crystal; space group; system; functional; remark; result
SrZnCl4; C2/c, monoclinic; In incorporated on the Zn sublattice, sublattice concentration 1/4; PBEsol+SOC; -; "total spin magnetic moment of the cell 1 Bohr magnetons; maximum local spin moment 0.365 Bohr magnetons; maximum on-site orbital magnetic moment (absolute value) 0.001 Bohr magnetons"
Ba2LaRuO6; P-1, triclinic; Na incorporated on the Ba sublattice, sublattice concentration 1/6; r²SCAN; not the ground state; "total spin magnetic moment of the cell 8 Bohr magnetons; maximum local spin moment 1.708 Bohr magnetons"
Cd4Zn4S3Se5; P3m1; Sb substituting for Se (site 2 of 5), 1 in 15; HSE06; doubtful; "total spin magnetic moment of the cell 0.000 Bohr magnetons; maximum local spin moment 0.000 Bohr magnetons"
Rb2MnSe2; Ibam, orthorhombic; neutral Rb monovacancy, supercell of 30 atoms; r²SCAN; not the ground state; "total spin magnetic moment of the cell 29 Bohr magnetons; maximum local spin moment 4.416 Bohr magnetons"
chalcopyrite magnesium silicon arsenide; -; Cl incorporated on the As sublattice, x_Cl = 3.12%; PBEsol; doubtful: the cell's symmetry or starting geometry may have kept it from a lower structure; "total spin magnetic moment of the cell 1.996 Bohr magnetons; maximum local spin moment 0.257 Bohr magnetons"
Rb2NaIrCl6; I4/m; neutral Cl vacancy (6-fold site), 30-atom cell; PBEsol+SOC; -; "total spin magnetic moment of the cell 0.941 Bohr magnetons; maximum local spin moment 0.506 Bohr magnetons; maximum on-site orbital magnetic moment (absolute value) 0.079 Bohr magnetons"
NbSe2 (niobium diselenide); P63/mmc, hexagonal; Co incorporated on the Nb sublattice (site 2 of 2), sublattice concentration 1/12; rVV10; doubtful; total spin magnetic moment of the cell 0.561 Bohr magnetons
clinopyroxene magnesium metagermanate; C2/c, monoclinic; Mo incorporated on the Mg sublattice (site 2 of 2), x_Mo = 8.33%; r²SCAN; doubtful: the moment doesn't fit the electron count, so bands are partly filled on this k-mesh; "total spin magnetic moment of the cell 3 Bohr magnetons; maximum local spin moment 1.948 Bohr magnetons"
Ruddlesden–Popper Sr3V2O7; -; K incorporated on the Sr sublattice (9-fold site), sublattice concentration 1/12; HSE06; -; "total spin magnetic moment of the cell 7 Bohr magnetons; maximum local spin moment 0.981 Bohr magnetons"
hcp cobalt; -; substitutional Ga, sublattice concentration 1/36; PBEsol; doubtful; total spin magnetic moment of the cell 54.33 Bohr magnetons
wolframite-type InVO4; P2/c; Ru substituting for In, 1 in 8; N12; -; "total spin magnetic moment of the cell 0.999 Bohr magnetons; maximum local spin moment 0.720 Bohr magnetons"
Al8C3N4; R-3m, rhombohedral; Mn incorporated on the Al sublattice (next to 1 C and 3 N), sublattice concentration 1/24; optPBE-vdW; doubtful; total spin magnetic moment of the cell 3.601 Bohr magnetons
Li3As (lithium arsenide); P63/mmc, hexagonal; neutral interstitial Li, supercell of 24 atoms; rev-vdW-DF2; doubtful; "total spin magnetic moment of the cell 0.259 Bohr magnetons; maximum local spin moment 0.010 Bohr magnetons"
orthorhombic magnesium silicon nitride; Pna21, orthorhombic; Re incorporated on the Mg sublattice, x_Re = 25%; PBEsol; doubtful: the moment doesn't fit the electron count, so bands are partly filled on this k-mesh; "total spin magnetic moment of the cell 1.556 Bohr magnetons; maximum local spin moment 0.721 Bohr magnetons"
trirutile-type nickel tantalate; -; Re incorporated on the Ni sublattice, sublattice concentration 1/4; r2SCAN+rVV10; -; "total spin magnetic moment of the cell 7 Bohr magnetons; maximum local spin moment 1.671 Bohr magnetons"
InNH5OF4; P-1, triclinic; neutral F monovacancy (site 1 of 4), supercell of 24 atoms; PBEsol; -; "total spin magnetic moment of the cell 0.958 Bohr magnetons; maximum local spin moment 0.219 Bohr magnetons"